| compound | symmetry | functional | result |
|---|---|---|---|
| tetragonal BaScBi | No. 139 | r2SCAN+rVV10 | sizes of spin moments (with spin-orbit coupling, Sc) 0.53 μB; net spin moment (with spin-orbit coupling) 0.95 μB per formula unit |
| Ba6BiSe2Br3 | C2/m | r2SCAN+rVV10 | field gradient Vzz (Bi) 7.36 ×10²¹ V/m²; field gradient's asymmetry (Bi) 0.07; quadrupole coupling size (Bi) 75.1 MHz; highest NQR line (Bi) 12.5 MHz; field gradient Vzz (Se) 2.72 ×10²¹ V/m²; field gradient's asymmetry (Se) 0.06 |